DFT results

formula  space group  functional  average distance d_avg from Cu to the 12 nearest atoms [angstrom]  average distance d_avg from Hg to the 12 nearest atoms [angstrom]
Cu₂HgMg₁₅Rh₃  C2/m  GGA-PBEsol  2.992  3.071